| Formula | Symmetry | System | Functional | Result |
|---|---|---|---|---|
| cubic Zr4Pd2O | Fd-3m, #227 | C on the O site, 1 out of 4 | GGA-PBEsol | electronic DOS in a window of about ±0.4 eV centered on the Fermi energy 0.923 states/eV per atom |
| hexagonal WTiS2Te2 | P-6m2, #187 | - | PBE+D3(BJ) | electronic DOS in a window of about ±0.4 eV centered on the Fermi energy 0.624 states/eV per atom; spin polarisation near the Fermi level 10.15 %; max. atomic spin moment ms 0.194 μB |
| diamond-cubic Ge | Fd-3m, #227 | - | GFN1-xTB (tight binding) | electronic DOS in a window of about ±0.4 eV centered on the Fermi energy 0.062 states/eV per atom |
| CuO | P63mc | Cl substituting for O, 1 in 18 | GGA-PBEsol | electronic DOS in a window of about ±0.4 eV centered on the Fermi energy 1.027 states/eV per atom |
| hexagonal NbW2CN2 | P-6m2, #187 | Bi on the W site, -2.4% biaxial strain in the (0001) plane (indexed on the ordered cell), 1 in 8 | LDA | electronic DOS in a window of about ±0.4 eV centered on the Fermi energy 0.293 states/eV per atom |
| C15 ZrMo2 | Fd-3m | Ta substituting for Mo, 1 in 16 | AM05 | electronic DOS in a window of about ±0.4 eV centered on the Fermi energy 0.628 states/eV per atom |
| orthorhombic LiAgSnSbAs | Pmm2, #25 | - | r²SCAN | electronic DOS in a window of about ±0.4 eV centered on the Fermi energy 0.195 states/eV per atom |
| rock-salt SnSb | Fm-3m | In substituting for Sb, 1 in 16 | r²SCAN | electronic DOS in a window of about ±0.4 eV centered on the Fermi energy 0.435 states/eV per atom |
| Ag3Cu3Sn2 | Pm | - | PBE+D3(BJ) | electronic DOS in a window of about ±0.4 eV centered on the Fermi energy 0.239 states/eV per atom |
| SnSi2Ge3 | P3m1 | - | GGA-PBEsol | electronic DOS in a window of about ±0.4 eV centered on the Fermi energy 0.094 states/eV per atom |
| hexagonal Ti4InAlC2 | P-6m2, #187 | neutral In interstitial, supercell of 32 atoms | GGA-PBEsol | electronic DOS in a window of about ±0.4 eV centered on the Fermi energy 0.386 states/eV per atom |
| rhombohedral Sb | R-3m | - | LDA | electronic DOS in a window of about ±0.4 eV centered on the Fermi energy 0.215 states/eV per atom |